An In atom (bonded to 6 O; 3.70 Å from the defect) at an O vacancy holding two H (charge +2; as one H on metal and a hydroxyl; the missing O was bonded to 2 In and 1 Ga; nearest metals Ga at 1.9 Å, In at 2.0 Å, In at 2.3 Å, Ga at 3.3 Å and Zn at 3.6 Å) in amorphous InGaZnO4 (cooled at 3 K/ps) was studied in r2SCAN meta-GGA (remark: such values missed their lab check, which had only other elements; a learned potential made the glass; the sign means little, as η is near 1), where its ¹¹⁵In quadrupolar coupling constant C_Q equals 238 MHz and its electric field gradient asymmetry parameter equals 0.99.